Computed values

When the (001) MoNb2 surface (I4/mmm) (film thickness 19.4 Å) is calculated with GGA-PBEsol, the surface energy is 2.84 J/m².
We ran r2SCAN+SOC on the (010) LaRb2CsF6 surface (C2/m) (film thickness 7.0 Å) (remark: doubtful: it includes the strain energy of another functional's geometry) and found that its surface energy is 0.17 J/m².
When the (11-20) IrMgSrO6 surface (P312) (film thickness 5.2 Å) is calculated with r²SCAN, the surface energy is 0.72 J/m².
When the (010) CuAl surface (P21/m) (film thickness 10.0 Å) is calculated with r²SCAN, the surface energy is 1.48 J/m².
We ran HISS on the (100) surface of Sr2Pd (I4/mcm) (11.1 Å film) (remark: doubtful: it includes the strain energy of another functional's geometry) and found that its surface energy is 0.27 J/m².
When the (100) surface of HfPd2Si2 (I4/mmm) (5.8 Å film) is calculated with PET-MAD-S 1.6 (machine-learned potential), the surface energy is 1.89 J/m².
When the (11-20) Al5PAsSb3 surface (R3m) (film thickness 4.2 Å) is calculated with r²SCAN, the surface energy is 0.53 J/m².
When the (101) ZnAu2At4 surface (I-42m) (film thickness 11.4 Å) is calculated with r²SCAN (remark: doubtful: it includes the strain energy of another functional's geometry), the surface energy is 0.06 J/m².
When the (11-20) AlAgSe2 surface (R-3m) (film thickness 3.7 Å) is calculated with HSE, the surface energy is 0.05 J/m².
When the (001) Cu8AuNi2 surface (C2/m) (film thickness 5.5 Å) is calculated with vdW-DF3-opt1 (remark: doubtful: it includes the strain energy of another functional's geometry), the surface energy is 2.36 J/m².
We ran r²SCAN on the (10-10) BiSnCs surface (P63mc) (film thickness 11.9 Å) and found that its surface energy is 0.41 J/m².
When the (100) surface of ScGeSe (P4/nmm) (11.0 Å film) is calculated with GGA-PBEsol, the surface energy is 1.18 J/m².